Computed values

compound & system & theory & remark & result \\
\hline
rupture of the Si–N linkage upon H₂F₃⁻ attack on Si(NH₂)₂(OH)–N(SiH₃)₂ (a molecular model of silicon nitride) in aqueous media & associative attack at 1 molar etchant, with 3 more water molecules included explicitly & ωB97M-V/C-PCM//B3LYP-D4 & this method missed its lab check; in ωB97M-V/SMD it lies below a neighboring minimum, so is no barrier from that side & ΔG(TS4) vs. separated reactants (H transfer, 25 °C) 3.6 kJ mol⁻¹; free energy of the fifth transition state (hydrogen transfer) with respect to the isolated reactants at 25 °C 13.1 kJ mol⁻¹ \\
Si(NH₂)₂(OH)-NHSiH₃ + H₃PO₄ reaction in water (Si–N bond breaking, silicon nitride cluster model) & no added explicit waters, c(etchant) = 1 mol dm⁻³, via an associative pathway & DLPNO-CCSD(T)/CBS//B3LYP-D4 plus ωB97M-V/SMD solvation & this method missed its lab check & fourth transition-state free energy with respect to infinitely separated reactants (silicon–nitrogen bond cleavage, 25 °C) -28.3 kJ mol⁻¹; ΔG_PC relative to isolated reactants (T = 25 °C) -63.0 kJ mol⁻¹ \\
rupture of the Ge–N bond of GeF₃-NHGe(OH)₃ (a molecular model of the oxidised surface of germanium nitride) by the HF₂⁻ anion in water & associative attack at 1 molar etchant, with 3 more water molecules included explicitly & ωB97M-V/SMD//B3LYP-D4 & this method missed its lab check & Gibbs energy of the fourth transition state relative to the separated reactants, Ge-F forms and H transfer, 25 °C -30.3 kJ mol⁻¹; ΔG_IM4 relative to the sum of the isolated reactants (adduct, T = 25 °C) -90.9 kJ mol⁻¹; TS5 Gibbs energy minus the sum of the isolated reactant Gibbs energies (2 H transfers, T = 25 °C) -66.8 kJ mol⁻¹; free-energy difference at 25 °C (fifth intermediate, an adduct, minus separated reactants) -89.8 kJ mol⁻¹; Gibbs energy of the sixth transition state relative to the separated reactants (Ge-N breaks and H transfer, 25 °C) -42.8 kJ/mol; ΔG_PC relative to isolated reactants (T = 25 °C) -113.0 kJ mol⁻¹ \\